DFT results

crystal	method	remark	result
amorphous SiO2 with an Al3Sn overlayer	r2SCAN with HSE06 band edges	a learned potential made the glass; doubtful	Schottky barrier height for holes 5.12 eV
amorphous HfSiO4 with a largely disordered NbSc overlayer, with 4.5 O/nm² at the interface	r2SCAN with HSE06 band edges	a learned potential made the glass; doubtful	Schottky barrier height for holes 4.976 eV
amorphous Al2O3 with a crystalline Nb3Pb overlayer, with 2 O/nm² at the interface	r2SCAN with HSE06 band edges	a learned potential made the glass; doubtful	Schottky barrier height for holes 4.608 eV
amorphous HfSiO4 with a crystalline ZrAlN2 overlayer, with 7 O/nm² at the interface	r2SCAN with HSE06 band edges	a learned potential made the glass; doubtful	Schottky barrier height for holes 2.614 eV
amorphous HfO2 with a crystalline Re overlayer	r2SCAN with HSE06 band edges	a learned potential made the glass; doubtful	Schottky barrier height for holes 3.536 eV
GaN channel with an amorphous Ta0.6Al0.4O1.8N0.2 dielectric	r2SCAN with hybrid band edges	a learned potential made the glass	hole tunneling barrier 0.972 eV
GaN channel with an amorphous Ca0.7Ti0.3O1.3 dielectric	r2SCAN with hybrid band edges	a learned potential made the glass	hole tunneling barrier 0.998 eV
amorphous HfSnO4 on GaN	r2SCAN with hybrid band edges	a learned potential made the glass	hole tunneling barrier 1.096 eV